Hf3TiO8 [P-43m] / revPBE / computed smallest direct gap: 3.379 eV